DFT results

crystal, symmetry, case, functional, remark, surface energy [J/m²]
(10-10) NbLi2F6 surface, P-31m, film thickness 12.8 Å, r²SCAN+rVV10, doubtful: it includes the strain energy of another functional's geometry, 0.47
Nb2MoGe6, C222, "(001) surface, 20.1 Å film", r2SCAN, -, 1.65
(100) V2Ti3ZrC6 surface, C2/m, film thickness 13.7 Å, r2SCAN, -, 3.57
(110) InAu2Th surface, Fm-3m, film thickness 12.5 Å, WC, doubtful: it includes the strain energy of another functional's geometry, 1.15
(110) FeCa3N3 surface, Cmcm, film thickness 12.8 Å, vdW-DF-cx, doubtful: it includes the strain energy of another functional's geometry, 1.64
(101) RhCaSi surface, P4/nmm, film thickness 14.0 Å, r2SCAN, -, 1.27
(11-20) TlYSSe surface, P6_3mc, film thickness 8.0 Å, TM, doubtful: it includes the strain energy of another functional's geometry, 0.70
(11-20) Sn6AuCo surface, R-3, film thickness 12.6 Å, PBEsol, -, 0.75
(010) AgTeI surface, C2/m, film thickness 4.2 Å, r2SCAN, doubtful: it includes the strain energy of another functional's geometry, 0.28
(101) Au2Cs3Br surface, P4/mmm, film thickness 8.0 Å, WC, doubtful: it includes the strain energy of another functional's geometry, 0.26
(10-11) MnCr2 surface, P-3m1, film thickness 9.9 Å, r²SCAN+rVV10, -, 4.08
(001) Mo8W2Ta surface, C2/m, film thickness 17.8 Å, optPBE-vdW, doubtful: it includes the strain energy of another functional's geometry, 3.31
Zr2CuGe4, Cmcm, "(001) surface, 7.5 Å film", PET-OMat-S (machine-learned potential), -, 1.36
WNiSi, Pnma, "(001) surface, 10.4 Å film", PBEsol, -, 2.92
(11-20) NiCo2TaSi5 surface, P3m1, film thickness 3.8 Å, PET-OMat-S (machine-learned potential), -, 1.75
(100) HfBa2Se4 surface, I4/mmm, film thickness 10.2 Å, PET-OMAD-S (machine-learned potential), -, 0.36
(100) Cu5Rh surface, Cmmm, film thickness 7.3 Å, vdW-DF-C09, doubtful: it includes the strain energy of another functional's geometry, 2.38
(110) GaYb surface, Pm-3m, film thickness 12.4 Å, PBEsol, doubtful: two programs disagree under PBEsol, 0.89
MgCd3Zn2S6, P31m, "(10-10) surface, 12.0 Å film", PBEsol, -, 0.39
(001) Al8Ir2V surface, Immm, film thickness 16.6 Å, LDA, doubtful: it includes the strain energy of another functional's geometry, 2.20
(010) W4VSi10 surface, Fmmm, film thickness 7.8 Å, N12, doubtful: it includes the strain energy of another functional's geometry, 3.01
CsCaMnCl6, C2, "(100) surface, 10.4 Å film", HSE12, doubtful: it includes the strain energy of another functional's geometry, 0.14
(0001) LaMg3 surface, P6_3/mmc, film thickness 7.9 Å, PET-OMat-S (machine-learned potential), -, 0.71
(101) CuAg4 surface, P4/mmm, film thickness 8.4 Å, EAM (force field), -, 1.03
(100) Rh2KAs2 surface, I4/mmm, film thickness 7.9 Å, r2SCAN, -, 1.01
TaMo2, P4/mmm, "(110) surface, 6.7 Å film", r²SCAN+SOC, -, 3.13
V2S3, R-3c, "(10-11) surface, 4.6 Å film", MACE-MPA-0 (machine-learned potential), -, 0.44
(001) NiBaSb surface, P2_13, film thickness 13.6 Å, MACE-MPA-0 (machine-learned potential), -, 0.59
(10-10) PbHgEu surface, P6_3mc, film thickness 12.9 Å, HSE06, doubtful: it includes the strain energy of another functional's geometry, 0.78
(100) Al4Ni3Pt surface, I4/mmm, film thickness 6.2 Å, BEEF-vdW, doubtful: it includes the strain energy of another functional's geometry, 1.50
(100) Bi4Ni surface, P4/nbm, film thickness 6.5 Å, HSE06, doubtful: it includes the strain energy of another functional's geometry, 0.33
(100) InTi3N surface, C2/m, film thickness 4.4 Å, HSE06, doubtful: it includes the strain energy of another functional's geometry, 1.65